Computed values

## Ba₃CaAu₂O₄Cl₂ (Pm, monoclinic)
hybrid DFT (HSE06) results
bulk modulus: 45 GPa

## Zr₅Ge₃ (P6₃/mcm, hexagonal), tin on the germanium site (Sn_Ge), 1 in every 12 substituted
r2SCAN+D3(BJ)-ATM+SOC results
remark: doubtful: it includes the strain energy of another functional's geometry
substitution energy: 0.87 eV

## NaYSSe (11-20) (R3m, rhombohedral), 6.0 Å thick film
DFT (r2SCAN) results
surface energy: 0.94 J/m2

## ZrTa₂Fe₃ (P4/mmm, tetragonal)
DFT-PBEsol results
density of states within about 0.2 eV of the Fermi level: 0.776 states/eV per atom
spin polarisation near the Fermi level: 61.50 %
largest spin moment on one atom: 0.890 μB

## Cu3AsS4 (I-42m), I substituting for S, 1 in 16
r2SCAN+SOC results
density of states within about 0.4 eV of the Fermi level: 0.296 states/eV per atom

## Ge₃Te₄, (001) surface slab, roughly 12 Å in thickness, outermost Te sites occupied by S
OFR2 results
work function: 5.11 eV

## NbRh₃ (Pm-3m, cubic)
DFT (LDA) results
density of states within about 0.2 eV of the Fermi level: 0.577 states/eV per atom
mean Fermi velocity: 5.193 10⁵ m/s

## Fe₃Pt₅ (P2/m, monoclinic), aluminum on the iron site (Al_Fe) (next to 2 Fe and 10 Pt), 1 in every 12 substituted
MACE-MPA-0 (machine-learned potential) results
substitution energy: -1.74 eV

## Cu₂₁Si₂Ge (Immm, orthorhombic)
DFT-PBEsol results
density of states within about 0.4 eV of the Fermi level: 0.290 states/eV per atom
shear modulus (Hill average): 55.66 GPa
Young's modulus (Hill average): 150.3 GPa
highest zone-centre vibration of the computed cell: 286.1 cm⁻¹
energy of mixing from Cu7Si and Cu7Ge in the Fm-3m structure: -0.610 meV/atom
Poisson's ratio (Hill average): 0.350

## Sr2CuCrO3S (P4/nmm), Ni substituting for Cu, 12.5% Ni
DFT-PBEsol results
net spin moment of the cell: 23 μB
largest spin moment on one atom: 2.278 μB

## Pt2Al (I4/mmm), neutral Al vacancy, 27-atom cell, Al-rich
SevenNet-l3i5 (machine-learned potential) results
defect formation energy: 2.84 eV

## Mg₂Zn₂S₃Se (Pm, monoclinic), neutral magnesium vacancy defect (Vac_Mg) (next to 4 S), supercell size: 32 atoms, reference: pure elements
PET-OMat-S+D3(BJ) (machine-learned potential) results
defect formation energy: 5.86 eV

## zeta′-Au₅Sn, hafnium on the gold site (Hf_Au) (next to 10 Au and 2 Sn), 1 in every 20 substituted
DFT (r2SCAN) results
density of states within about 0.4 eV of the Fermi level: 0.323 states/eV per atom

## Cd₅HgTe₆ (R3, rhombohedral), neutral tellurium vacancy defect (Vac_Te) (site 3 of 4), 24-site supercell
hybrid DFT (HSE06) results
calculated widest gap near the Fermi level: 1.254 eV
calculated gap between filled and empty levels: 1.254 eV

## Pt₅Zn (110) (P4/mmm, tetragonal), 9.7 Å thick film
optB88-vdW results
remark: doubtful: it includes the strain energy of another functional's geometry
surface energy: 1.98 J/m2

## BaCa₂LaAg₄ (R-3m, rhombohedral), neutral lanthanum antisite on the calcium site (La_Ca), supercell size: 32 atoms, reference: pure elements
DFT (r2SCAN) results
defect formation energy: 0.18 eV

## Mg₂Au₂Ag (100) (P4/mbm, tetragonal), 11.2 Å thick film
DFT-PBEsol results
work function: 3.97 eV

## GaTaO₄ (010) (Pbcn, orthorhombic), 17.4 Å thick film
DFT-PBEsol results
ionization energy: 7.02 eV

## Ti₅Mo (001) (P-1, triclinic), 6.6 Å thick film
DFT (r2SCAN) results
surface energy: 2.00 J/m2

## MnFe₃Ni₂ (P4mm, tetragonal)
DFT (r2SCAN) results
remark: doubtful: it relaxed to a cell whose proportions differ from the given one's by over 8%
energy of formation: -0.05 eV/atom

## NbVFe₂ (110) (P4/mmm, tetragonal), 7.9 Å thick film
DFT (r2SCAN) results
remark: doubtful
work function: 4.46 eV

## Zr5TiN6 (P-3m1), neutral Ti-on-Zr antisite (site 1 of 3), 36-atom cell
DFT (r2SCAN) results
density of states within about 0.4 eV of the Fermi level: 0.351 states/eV per atom

## rhombohedral Ni₃Se₂
rVV10 results
density of states within about 0.2 eV of the Fermi level: 0.427 states/eV per atom

## Cs₂PuCl₆ (P-3m1, trigonal)
DFT (r2SCAN) results
largest spin moment on one atom: 4.285 μB